DFT results

With DFT-r2SCAN, we obtain for GdAlO2 (R-3m) an enthalpy of formation of -2.80 eV/atom.

With DFT-r2SCAN, we obtain for TaFeCoAl (F-43m, No. 216) an enthalpy of formation of -0.38 eV/atom.

Calculations on Mn2PtAl (Pnma, No. 62) with DFT-r2SCAN yield an enthalpy of formation of -0.63 eV/atom.

With r²SCAN+rVV10, we obtain for Al2WO6 (P42/mnm, No. 136) (NSP calculation) an enthalpy of formation of -2.91 eV/atom.

Calculations on MgHgSeS (R3m, No. 160) with r²SCAN+rVV10 yield an enthalpy of formation of -0.88 eV/atom.

Calculations on TiSb2 (titanium diantimonide) (I4/mcm, No. 140) with r²SCAN+D4 yield an enthalpy of formation of -0.45 eV/atom.

Calculations on SrYO2 (P21/m, No. 11) with DFT-r2SCAN yield an enthalpy of formation of -3.11 eV/atom.

With r²SCAN+U, we obtain for FeTiB2O6 (Immm, No. 71) an enthalpy of formation of -2.49 eV/atom.

With r²SCAN+U, we obtain for Na5MnOF5 (R3m) an enthalpy of formation of -2.76 eV/atom.

Calculations on Ag2IrWO6 (P2/m) with DFT-r2SCAN yield an enthalpy of formation of -1.21 eV/atom.

With DFT-r2SCAN, we obtain for BaY3InSi2 (Pmmm, No. 47) an enthalpy of formation of -0.69 eV/atom.

Calculations on Lu2RuO6 (P321, No. 150) with DFT-r2SCAN yield an enthalpy of formation of -2.54 eV/atom.

Calculations on Fe5AsN4 (P1, No. 1) with r²SCAN+rVV10 yield an enthalpy of formation of -0.13 eV/atom.

Calculations on Ru2VO4F2 (Cmmm, No. 65) with r²SCAN+U yield an enthalpy of formation of -1.85 eV/atom.

Calculations on C12H8N4S2 (P21/c) with HSE06+D3 yield an enthalpy of formation of 0.16 eV/atom.

With DFT-r2SCAN, we obtain for HfO2 (hafnia) (P-3m1, No. 164) (NSP calculation) an enthalpy of formation of -3.51 eV/atom. Experiment gives HfO2 (phase not stated) a formation enthalpy of -1114 kJ/mol (298 K).